According to r²SCAN, the Ni-Au-Ga compound Ni3Au2Ga8 (Cmmm) has a mean Bader basin volume (Ni) of 12.9 Å³, a mean Bader basin volume (Au) of 24.1 Å³ and a mean Bader basin volume (Ga) of 14.5 Å³.
At the r²SCAN level, scandium ruthenium antimonide (Sc5Ru6Sb) (Immm) shows a mean Bader basin volume (Sc) of 9.9 Å³, a mean Bader basin volume (Ru) of 21.2 Å³ and a mean Bader basin volume (Sb) of 18.2 Å³.
According to r²SCAN, Li2 Sb1 Sc1 Se4 (P2/m) has a mean Bader basin volume (Li) of 4.1 Å³, a mean Bader basin volume (Sc) of 11.0 Å³, a mean Bader basin volume (Sb) of 20.7 Å³ and a mean Bader basin volume (Se) of 34.1 Å³.
According to r²SCAN, La6RuGe2 (P-62m) has a mean Bader basin volume (La) of 26.2 Å³, a mean Bader basin volume (Ru) of 31.7 Å³ and a mean Bader basin volume (Ge) of 33.9 Å³.
At the r²SCAN level, Sc3Al5O12 (Ia-3d) shows a mean Bader basin volume (Sc) of 8.5 Å³, a mean Bader basin volume (Al) of 3.3 Å³ and a mean Bader basin volume (O) of 13.1 Å³.
At the r²SCAN level, the Hf-Rh-Cu-In compound HfRhCuIn (F-43m) shows a mean Bader basin volume (Hf) of 13.6 Å³, a mean Bader basin volume (Rh) of 20.6 Å³, a mean Bader basin volume (Cu) of 14.7 Å³ and a mean Bader basin volume (In) of 17.1 Å³.
According to r²SCAN, titanium palladium phosphide (Ti5Pd4P4) (I4/m) has a mean Bader basin volume (Ti) of 10.6 Å³, a mean Bader basin volume (Pd) of 16.2 Å³ and a mean Bader basin volume (P) of 17.6 Å³.
According to r²SCAN, magnesium iron germanide (MgFe4Ge6) (I-42m) has a mean Bader basin volume (Mg) of 6.6 Å³, a mean Bader basin volume (Fe) of 12.6 Å³ and a mean Bader basin volume (Ge) of 18.4 Å³.
According to r²SCAN, the Zr-Ti-Co compound ZrTi2Co (P4/mmm) has a mean Bader basin volume (Zr) of 21.2 Å³, a mean Bader basin volume (Ti) of 13.2 Å³ and a mean Bader basin volume (Co) of 18.8 Å³.
At the r²SCAN level, zirconium cobalt germanide (Zr4Co3Ge) (Pm) shows a mean Bader basin volume (Zr) of 14.9 Å³, a mean Bader basin volume (Co) of 18.5 Å³ and a mean Bader basin volume (Ge) of 21.9 Å³.
According to r²SCAN, the Y-Zr-Ga compound YZr2Ga4 (I4/mmm) has a mean Bader basin volume (Y) of 16.9 Å³, a mean Bader basin volume (Zr) of 16.7 Å³ and a mean Bader basin volume (Ga) of 22.2 Å³.
At the r²SCAN level, the Rh-Hf-Al compound Rh2HfAl (P4/mmm) shows a mean Bader basin volume (Rh) of 21.0 Å³, a mean Bader basin volume (Hf) of 12.3 Å³ and a mean Bader basin volume (Al) of 7.3 Å³.
At the r²SCAN level, the Zr-Cu-Sn compound Zr6CuSn2 (P-62m) shows a mean Bader basin volume (Zr) of 18.7 Å³, a mean Bader basin volume (Cu) of 22.5 Å³ and a mean Bader basin volume (Sn) of 30.7 Å³.
At the r²SCAN level, the Sr-Mg-Rh-Zn compound Sr2MgRh3Zn4 (P-4m2) shows a mean Bader basin volume (Sr) of 18.3 Å³, a mean Bader basin volume (Mg) of 7.3 Å³, a mean Bader basin volume (Rh) of 25.8 Å³ and a mean Bader basin volume (Zn) of 18.5 Å³.
According to r2SCAN+rVV10, C10H17Cl3CuN4O (P-1) has a mean Bader basin volume (N) of 12.0 Å³, a mean Bader basin volume (H) of 5.5 Å³, a mean Bader basin volume (Cu) of 12.3 Å³, a mean Bader basin volume (C) of 9.6 Å³, a mean Bader basin volume (O) of 19.2 Å³ and a mean Bader basin volume (Cl) of 30.9 Å³.
According to r²SCAN, La2 Mg1 O8 Ru1 Sr2 (P4/mmm) has a mean Bader basin volume (Sr) of 15.8 Å³, a mean Bader basin volume (La) of 18.6 Å³, a mean Bader basin volume (Mg) of 4.0 Å³, a mean Bader basin volume (Ru) of 10.2 Å³ and a mean Bader basin volume (O) of 13.3 Å³.
At the r²SCAN level, SrPt2GaGe (P4/nmm) shows a mean Bader basin volume (Sr) of 17.7 Å³, a mean Bader basin volume (Pt) of 25.0 Å³, a mean Bader basin volume (Ga) of 14.6 Å³ and a mean Bader basin volume (Ge) of 16.6 Å³.
According to r2SCAN+U, Cu3 Mn1 O16 P4 (Pm) has a mean Bader basin volume (Cu) of 10.1 Å³, a mean Bader basin volume (Mn) of 8.5 Å³, a mean Bader basin volume (P) of 2.8 Å³ and a mean Bader basin volume (O) of 14.9 Å³.
At the r²SCAN level, the Mn-Rh compound Mn3Rh5 (Amm2) shows a mean Bader basin volume (Mn) of 10.5 Å³ and a mean Bader basin volume (Rh) of 15.7 Å³.
According to r²SCAN, calcium copper oxide (CaCuO2) (P4/mmm) has a mean Bader basin volume (Ca) of 11.1 Å³, a mean Bader basin volume (Cu) of 11.0 Å³ and a mean Bader basin volume (O) of 12.2 Å³.
According to r2SCAN+rVV10, ytterbium magnesium antimonide (YbMg2Sb2) (P-3m1) has a mean Bader basin volume (Yb) of 18.7 Å³, a mean Bader basin volume (Mg) of 7.5 Å³ and a mean Bader basin volume (Sb) of 51.9 Å³.
At the r²SCAN level, F1 La1 Se2 (Imma) shows a mean Bader basin volume (La) of 20.2 Å³, a mean Bader basin volume (Se) of 29.8 Å³ and a mean Bader basin volume (F) of 12.3 Å³.
According to r2SCAN+rVV10, potassium silver selenide (K3AgSe4) (Immm) has a mean Bader basin volume (K) of 22.4 Å³, a mean Bader basin volume (Ag) of 27.3 Å³ and a mean Bader basin volume (Se) of 37.3 Å³.
At the r²SCAN level, the Zr-Ru-Al compound Zr6RuAl2 (P-62m) shows a mean Bader basin volume (Zr) of 18.4 Å³, a mean Bader basin volume (Ru) of 25.6 Å³ and a mean Bader basin volume (Al) of 25.1 Å³.
According to r²SCAN, the Sr-In compound Sr3In11 (Immm) has a mean Bader basin volume (Sr) of 21.5 Å³ and a mean Bader basin volume (In) of 30.4 Å³.
At the r²SCAN level, lanthanum platinum silicide (LaPt2Si) (Cmcm) shows a mean Bader basin volume (La) of 20.6 Å³, a mean Bader basin volume (Pt) of 24.1 Å³ and a mean Bader basin volume (Si) of 11.3 Å³.
According to r²SCAN, the Zn-Ga-Sn compound Zn2Ga3Sn (Cmcm) has a mean Bader basin volume (Zn) of 15.5 Å³, a mean Bader basin volume (Ga) of 18.4 Å³ and a mean Bader basin volume (Sn) of 24.7 Å³.
At the r²SCAN level, the Ba-Au-Zn-In compound BaAu2ZnIn (I-4m2) shows a mean Bader basin volume (Ba) of 26.7 Å³, a mean Bader basin volume (Au) of 28.7 Å³, a mean Bader basin volume (Zn) of 17.6 Å³ and a mean Bader basin volume (In) of 21.8 Å³.
According to r2SCAN+U+rVV10, Cl2 Cr1 O2 Sc1 (Pmm2) has a mean Bader basin volume (Sc) of 8.7 Å³, a mean Bader basin volume (Cr) of 8.6 Å³, a mean Bader basin volume (O) of 13.0 Å³ and a mean Bader basin volume (Cl) of 29.6 Å³.
According to r²SCAN, scandium manganese ruthenium germanide (Sc3Mn2RuGe3) (Amm2) has a mean Bader basin volume (Sc) of 11.3 Å³, a mean Bader basin volume (Mn) of 14.9 Å³, a mean Bader basin volume (Ru) of 20.8 Å³ and a mean Bader basin volume (Ge) of 22.9 Å³.
According to r2SCAN+rVV10, Bi2 C1 Hf2 (R-3m) has a mean Bader basin volume (Hf) of 14.0 Å³, a mean Bader basin volume (C) of 14.6 Å³ and a mean Bader basin volume (Bi) of 33.7 Å³.
According to r²SCAN, MgRhSn2 (Cmcm) has a mean Bader basin volume (Mg) of 7.2 Å³, a mean Bader basin volume (Rh) of 25.3 Å³ and a mean Bader basin volume (Sn) of 24.4 Å³.